{"formula": "TiAl3-type Pd3In", "sg": "I4/mmm", "case": "+2.25% uniaxial strain along [110], other dimensions held", "xc": "PET-OMat-S (machine-learned potential)", "energy relative to the unstrained structure [meV per atom]": 4.481, "stress along the uniaxial loading direction (positive for tension) [GPa]": 3.752}
{"formula": "10H-SiC", "sg": "P3m1, no. 156", "case": "-1% uniaxial strain along [0001]", "xc": "Tersoff (force field)", "energy relative to the unstrained structure [meV per atom]": 1.735, "stress along the uniaxial loading direction (positive for tension) [GPa]": -5.387}
{"formula": "AlNbO4", "sg": "P2/c, no. 13", "case": "-1% biaxial strain in the (100) plane", "xc": "PBEsol", "energy relative to the unstrained structure [meV per atom]": 1.704, "average in-plane stress (σxx + σyy)/2 (tensile > 0) [GPa]": -2.688}
{"formula": "Ag2CdSiSe4", "sg": "I-42m, no. 121", "case": "+0.5% uniaxial strain along [001]", "xc": "r2SCAN", "energy relative to the unstrained structure [meV per atom]": 0.061, "stress along the uniaxial loading direction (positive for tension) [GPa]": 0.151}